First-principles data

Q: What does PBEsol give for the band of the Si-H stretch of SiH bonded to two N and O (one mode per cell) at the reacting site after the step O-SiMe3* + SiH(NMe2)3 → O-SiH(NMe2)2* + SiMe3(NMe2) (earlier: SiMe3(NMe2) binds at O-H and loses NMe2 as HNMe2) on low-cristobalite SiO2(101) (single-silanol coverage: 4.9 nm⁻²) (1.6 nm² cell) (remark: not checked against measurements; the product may have lower forms)?
A: The surface-normal component of the infrared intensity per cell is 210 km/mol.